hexagonal Y$_3$CF$_5$ (P-62m) (6 GPa) was studied in WC, where its calculated energy band gap equals 0.89 eV.
Within PBE0, trigonal ordered InP$_{0.5}$As$_{0.5}$ (P3m1) is found to have a calculated energy band gap of 1.23 eV.